Calculated properties

According to rev-vdW-DF2 on r2SCAN+rVV10 geometries, one HCl molecule in amorphous SiOCN with 11% H (modelled as Si40O40N18C10H14) (at one cell's lowest site, centred 2.77 Å from the nearest atom of the undisturbed glass, closest contact H to O 1.99 Å) (remark: not checked against measurements; the glass is a bond-switching model; for the intact gas, which may also react with the glass) has an incorporation energy E$_{inc}$ (free-gas reference, negative means bound) of -0.56 eV. At the r2SCAN + a Boltzmann size-effect model level, AuCu3-type YIn$_{3}$ (no grain boundaries, completely diffuse surface scattering, orientation average) (remark: not checked against measurements; its bulk resistivity comes from a calculation that missed its lab check) shows a thin-film resistivity at 295 K and 5 nm thickness of 24.3 uOhm cm, a thin-film resistivity at 295 K and 10 nm thickness of 18.9 uOhm cm, a thin-film resistivity at 295 K and 20 nm thickness of 16.0 uOhm cm and a thin-film resistivity at 295 K and 50 nm thickness of 14.3 uOhm cm. At the ωB97X-D3(BJ) level, gaseous GaH3(NHMe2) (name: (dimethylamine)trihydridogallium) shows a central atom–ligand distance d(Ga–H) of 1.584 Å, a distance between Ga and N of 2.122 Å, a ∠H–Ga–H of 118 deg, a min ∠H-Ga-N of 98 deg and a θ$_{max}$(H–Ga–N) of 99 deg. According to ωB97M-V//ωB97X-D3(BJ), the gas-phase dissociative electron attachment e⁻ + VCp → V⁻ + Cp (remark: not checked against measurements; unsure, as CCSD(T) disagrees) has a thermodynamic energy threshold E$_{thr}$ at 0 K of 2.95 eV. According to binary-encounter-Bethe (BEB) theory on Hartree-Fock orbitals with an ωB97M-V threshold, gaseous Ir(SiH3)(CO)3 (name: tricarbonyl(silyl)iridium) (remark: not checked against measurements; Hartree-Fock's electronic state may differ from DFT's) has a σ$_{ion}$ (total, electron impact, 70 eV) of 17.1 Å², a σ$_{ion}$ (total, electron impact, 100 eV) of 17.0 Å², a σ$_{ion}$ (total, electron impact, 200 eV) of 14.0 Å², a σ$_{ion}$ (total, electron impact, 500 eV) of 8.47 Å² and a σ$_{ion}$ (total, electron impact, 1000 eV) of 5.21 Å². According to ωB97M-V//ωB97X-D3(BJ), the gas-phase dissociative ionization e⁻ + MoCl5(NMe3) → MoCl4(NMe3) + Cl⁺ + 2 e⁻ (remark: not checked against measurements) has a thermodynamic energy threshold E$_{thr}$ at 0 K of 14.36 eV. At the r2SCAN+rVV10 level, the reaction MoF6 → MoF5* + F* (opening one of the surface's Si-O bonds) on methylated a-SiO$_{2}$ (SiOCH model) with 2.8 Si-CH$_{3}$ and 1.4 OH per nm² (supercell area of 1.45 nm²) (remark: not checked against measurements; one patch of a glass that a learned potential made; the slab may have a lower form) shows a reaction energy to the adsorbed products, relative to the separated reactants of -0.81 eV. According to rev-vdW-DF2, the reaction CH$_{2}$C(CH)O* + O* → CH$_{2}$C(C)O* + OH* on the Rh(111) surface has a C-H bond length in the transition state (breaking bond) of 1.42 Å, a d(H–O) at the transition state for the incipient bond of 1.26 Å, a magnitude of the imaginary vibrational wavenumber at the saddle point, slab kept rigid of 1685 cm^-1, a net Bader charge of the adsorbate at the transition state of -1.20 e and a ZPE difference between transition state and initial state of -0.15 eV. At the r2SCAN-D4//PBE0-D3(BJ) level, the gas-phase reaction GeCl3(NEtMe) → GeHCl3 + MeN=CHMe (remark: not checked against measurements) shows a Δ‡H at 298 K (one step) of 250.8 kJ mol⁻¹. According to r2SCAN+rVV10, SiPh(OMe)3 adsorbed on Si(100)-(2×1), with one OH and one H on each dimer, and every OH on the same side of the row (associative (non-dissociative) adsorption at 0.42 nm⁻²) has an energy cost of deforming the surface to its adsorbed geometry of 0.22 eV, a deformation energy of the adsorbate of 0.11 eV, an interaction energy of the strained adsorbate and surface in the distortion/interaction analysis of -1.24 eV and a non-local dispersion part of the adsorption energy of -0.46 eV. According to CCSD(T)//ωB97X-D3(BJ), the electron-induced cleavage of a free C$_{2}$F$_{3}$ molecule into neutral CF$_{2}$, the CF⁺ fragment ion and 2 outgoing electrons (parent molecule: trifluorovinyl radical) (remark: not checked against measurements) has a thermodynamic energy threshold E$_{thr}$ at 0 K of 11.75 eV. According to r2SCAN + T-matrix and Boltzmann transport, K$_\text{C}$ in diamond (C) (1 × 10^20 defects per cm^3, each with charge +1 and 2 unpaired electrons, no phonon scattering by free carriers) (remark: this method missed its lab check on dopants that give free carriers; leaves out scattering by the defect's spin or reorientation) has a relative decrease in lattice thermal conductivity κ$_{L}$ at room temperature of 76 % and an added lattice thermal resistivity Δ(1/κ$_{L}$) at room temperature of 1.4 m K/kW.